DFT results

We ran HSE06 on r2SCAN geometries on an O atom (bonded to 1 In, 1 Ga and 2 Zn; 3.23 Å from the defect) at interstitial H (charge +1; as a hydroxyl; nearest metals Ga at 2.4 Å, Ga at 2.6 Å, In at 2.7 Å, In at 2.8 Å and In at 2.8 Å) in amorphous InGaZnO₄ (remark: such values missed their lab check; a learned potential made the glass) and found that its ¹⁷O quadrupolar coupling constant C_Q is 4.34 MHz.